At the MACE-MPA-0 (machine-learned potential) level, tetragonal ZrTiPd(100) (I4mm) (7.9 Å thick film) shows an E$_{surf}$ of 1.8 J/m^2.

At the HSE06 hybrid DFT level, a neutral Sc vacancy in ScAgTe2 (R3m) (28-atom cell) shows a theoretical maximum gap around the Fermi energy of 1.070 eV and a theoretical HOMO-LUMO gap of 0.000 eV.